compound  case  theory  remark  etch product desorption energy [eV]
α-AlF3(01-12) (CN = 5 site)  reaction Al(tfac)2* + F* → Al vacancy + AlF(tfac)2(g) (tfac = trifluoroacetylacetonate) at a top Al atom (originally bonded to 5 F), simulation cell with a 1.92 nm² cross-section parallel to the surface  r²SCAN+rVV10  not checked against measurements; a state may be metastable  5.36
(-111) surface of β-ZrF4  reaction Zr(NMe2)4* → Zr vacancy + Zr(NMe2)4(g) at a top Zr atom (originally bonded to 6 F), simulation cell with a 1.80 nm² cross-section parallel to the surface  HSE06-D3(BJ)//r²SCAN+rVV10  not checked against measurements; a state may be metastable  2.76